DFT results

monoclinic ZrO2, (Ge(Zr) + Ge(Zr)) complex, charge 0, atom: Ge with 5 O at 1.83 to 1.95 Å, part of the defect
functional: PBEsol ΔSCF on r²SCAN geometries
remark: such values missed their lab check
Ge 2p binding energy minus that of germanium substituting for zirconium in charge state 0: 0.05 eV

HfO2/Ge(001), Ge atom (bonded to 3 Ge at 2.51 to 2.61 Å; 0.0 Å from the defect's centre; 0.2 Å into the Ge from the interface) at a Ge dangling bond (backed by three Ge) (charge -1; 0.2 Å into the Ge from the interface) in a stack
functional: HSE06 ΔSCF
remark: atoms' shifts narrowly missed their lab check; one small model of the interface
XPS binding-energy shift of Ge 2p from the same atom's defect-free value: -0.92 eV

GeO2 on Ge(001), Ge atom (bonded to 1 F at 1.73 Å, 1 O at 1.74 Å and 2 Ge at 2.43 to 2.47 Å; bonded to the added F; 0.9 Å into the Ge from the interface) at a Ge dangling bond (backed by two Ge and one O) with added F (charge 0; 0.1 Å into the Ge from the interface) in a stack
functional: r²SCAN ΔSCF on HSE06 geometries
remark: atoms' shifts narrowly missed their lab check; one small model of the interface
XPS binding-energy shift of Ge 2p from the same atom's defect-free value: 0.54 eV

commensurately grown Si0.5Ge0.5 on the (001) surface of silicon, Ge atom (bonded to 1 Si at 2.40 Å and 2 Ge at 2.44 to 2.58 Å; 2.1 Å from the defect's centre; 6.4 Å into the Si0.5Ge0.5 from the interface) at a Si vacancy (charge 0; 4.9 Å into the Si0.5Ge0.5 from the interface) in a stack
functional: HSE06 ΔSCF
remark: atoms' shifts narrowly missed their lab check; one small model of the interface
XPS binding-energy shift of Ge 2p from the same atom's defect-free value: -0.07 eV

rutile GeO2 in P42/mnm, As on Ge's site next to a vacancy of O, charge -1, atom: Ge with 5 O at 1.91 to 1.96 Å, 1.8 Å from the defect
functional: HSE06 ΔSCF on r²SCAN geometries
remark: such values missed their lab check
Ge 2p core-level shift relative to the perfect crystal: -1.30 eV

Ge, Pd(Ge) defect, at the measured lattice, charge 0, atom: Ge with 1 Pd at 2.38 Å and 3 Ge at 2.40 to 2.46 Å, 2.4 Å from the defect
functional: HSE06 ΔSCF on r²SCAN geometries
remark: such values missed their lab check; the ground state's spin is unsure; one k-point can split like atoms by about 0.3 eV
Ge 2p core-level shift relative to the perfect crystal: -0.70 eV

SiO2 on strain-relaxed Si0.25Ge0.75(001), Ge atom (bonded to 1 Si at 2.50 Å and 2 Ge at 2.54 to 2.56 Å; 0.0 Å from the defect's centre; 0.1 Å into the Si0.25Ge0.75 from the interface) at a Ge dangling bond (backed by two Ge and one Si) (charge -1; 0.1 Å into the Si0.25Ge0.75 from the interface) in a stack
functional: PBEsol ΔSCF on HSE06 geometries
remark: atoms' shifts narrowly missed their lab check; one small model of the interface; the alloy is an ordered stand-in
ΔE_B(Ge 2p) with respect to the mean E_B inside the Si0.25Ge0.75 without the defect: -1.04 eV
initial-state contribution to the Ge 2p core-level shift relative to the mean line position inside defect-free Si0.25Ge0.75: -1.24 eV
Ge 2p CLS, final-state term (zero at the mean line inside defect-free Si0.25Ge0.75): 0.20 eV

zincblende SiGe, Nb(Si) defect, an ordered alloy, charge +1, atom: Ge with 3 Si at 2.47 Å and 1 Nb at 2.82 Å, 2.8 Å from the defect
functional: PBEsol ΔSCF on r²SCAN geometries
remark: such values missed their lab check; one k-point can split like atoms by about 0.3 eV
Ge 2p core-level shift relative to the perfect crystal: 0.06 eV

commensurately grown Si0.75Ge0.25 on the (001) surface of silicon, Ge atom (bonded to 4 Si at 2.39 to 2.42 Å; 3.8 Å from the defect's centre; 6.2 Å into the Si0.75Ge0.25 from the other interface) at a Ge vacancy (charge -1; spin moment 1 μB; 7.6 Å into the Si0.75Ge0.25 from the interface) in a stack
functional: HSE06 ΔSCF
remark: atoms' shifts narrowly missed their lab check; one small model of the interface; the mean of any spin-split line
XPS binding-energy shift of Ge 2p from the same atom's defect-free value: -0.33 eV

AlN, (B(Al) + Ge(Al)) complex, charge +1, atom: Ge with 4 N at 1.86 to 1.91 Å, part of the defect
functional: r²SCAN ΔSCF
remark: such values missed their lab check
Ge 2p binding energy minus that of germanium substituting for aluminum in charge state +1: -0.07 eV
initial-state contribution to the Ge 2p core-level shift relative to substitutional Ge on the Al site in charge state +1: -0.04 eV
final-state screening term in ΔE_B(Ge 2p) relative to Ge_Al(q = +1): -0.03 eV

SiO2 on strained Si0.75Ge0.25(001) lattice-matched in plane to Si, Ge atom (bonded to 4 Si at 2.39 to 2.54 Å; 2.3 Å from the defect's centre; 0.5 Å into the Si0.75Ge0.25 from the interface) at a Ge vacancy (charge -1; spin moment 1 μB; 2.1 Å into the Si0.75Ge0.25 from the interface) in a stack
functional: PBEsol ΔSCF on HSE06 geometries
remark: atoms' shifts narrowly missed their lab check; one small model of the interface; the alloy is an ordered stand-in; the mean of any spin-split line
ΔE_B(Ge 2p) with respect to the mean E_B inside the Si0.75Ge0.25 without the defect: -0.41 eV